Calculated properties

| Formula | Space group | System | Theory | Result |
|---|---|---|---|---|
| K2InBiCl6 | R3 | +1.12% shear strain between [11-20] and [0001] | PET-MAD-S 1.6 (machine-learned potential) | energy relative to the unstrained cell 0.132 meV/atom; shear stress 0.100 GPa |
| tetragonal ordered Ta₀.₅Nb₀.₅CoSi | P-4m2, #115 | (001) biaxial strain, ε = -1.5% | PBEsol | energy relative to the unstrained cell 8.537 meV/atom; mean in-plane stress, positive in tension -6.403 GPa |
| chalcopyrite CdSnAs₂ | - | +1.6% equibiaxial strain in (110), other strain components zero | MACE-MPA-0+D3(BJ) (machine-learned potential) | energy relative to the unstrained cell 5.393 meV/atom; mean in-plane stress, positive in tension 1.820 GPa |
| TlSiS3 | P-31m | +1% biaxial strain in the (0001) plane | r2SCAN+D4 | energy relative to the unstrained cell 1.743 meV/atom; mean in-plane stress, positive in tension 1.275 GPa |